DFT results

compound & space group & case & functional & ionization energy [eV] \\
\hline
SnGe$_3$Se$_3$Te (010) & Cm, no. 8 & slab thickness = 4.1 Å & DFT (r2SCAN) & 5.0 \\